{"formula": "Ge2SiSn", "sg": "I-42d, tetragonal", "case": "600 K", "xc": "r²SCAN", "lattice thermal conductivity [W/(m K)]": 13, "isotopically pure lattice thermal conductivity [W/(m K)]": 14, "lattice thermal conductivity in 100 nm grains [W/(m K)]": 5.6, "lattice thermal diffusivity [mm²/s]": 8.2, "isochoric heat capacity [MJ/(m³ K)]": 1.64, "heat capacity weighted anharmonic linewidth percent of frequency": 0.67}
{"formula": "Bi2MgO6Sn", "sg": "R3, rhombohedral", "xc": "HSE06", "electronic permittivity": 4.88, "refractive index": 2.21, "birefringence": 0.048, "reflectance below the gap": 0.142, "electronic polarisability [Å³ per formula unit]": 18.0}
{"formula": "HgZnS2", "sg": "Pmn21", "xc": "r²SCAN", "elastic constant (C11) [GPa]": 94.7, "elastic constant (C12) [GPa]": 57.1, "elastic constant (C13) [GPa]": 42.2, "elastic constant (C22) [GPa]": 107, "elastic constant (C23) [GPa]": 44.7, "elastic constant (C33) [GPa]": 113}
{"formula": "BiSbTe3", "sg": "P21/m", "case": "holes", "xc": "r²SCAN+SOC", "remark": "The undoped crystal's own electrons and holes change the coefficient by 10 μV/K or more up to 10¹⁸ per cm³ at 300 K, up to 10²⁰ at 600 K and up to 10²⁰ at 900 K, and the second set's often at heavier doping and lower temperature too. Those values, of which some even have their sign reversed, hang on the gap, and on giving electrons and holes the same relaxation time. r2SCAN usually makes a gap too narrow. HSE06 gives these bands a gap of 0.33 eV", "Seebeck coefficient at 300 K (doping 1e+18 per cm³) [μV/K]": 359, "Seebeck coefficient at 300 K (doping 1e+19 per cm³) [μV/K]": 377, "Seebeck coefficient at 300 K (doping 1e+20 per cm³) [μV/K]": 204, "Seebeck coefficient at 300 K (doping 1e+21 per cm³) [μV/K]": 56}
{"formula": "P6Si2Sr5", "sg": "Pbam, orthorhombic", "case": "600 K", "xc": "r²SCAN+rVV10", "cubic forces at classical thermal displacements percent of harmonic": 27, "four phonon percent of heat carrying phonons scattering": 9, "tunnelling percent of conductivity": 13}
{"formula": "Bi2Hf2Ni4Sb2Zr", "sg": "I-42m, tetragonal", "xc": "r²SCAN", "rms displacement at 298 K (Bi, c) [Å]": 0.062, "rms displacement at 298 K (Bi, perpendicular to c) [Å]": 0.079, "rms displacement at 298 K (Sb, c) [Å]": 0.076, "rms displacement at 298 K (Sb, perpendicular to c) [Å]": 0.063}
{"formula": "Cr", "sg": "Im-3m", "case": "at 600 K", "xc": "r²SCAN", "frequency below which heat is carried (50%) [cm-1]": 187, "frequency below which heat is carried (90%) [cm-1]": 258}
{"formula": "Zr2Sb", "sg": "I4/mmm", "xc": "PBEsol+SOC", "superconducting temperature at other mu star (0.10) [K]": 2.6, "superconducting temperature at other mu star (0.16) [K]": 0.93}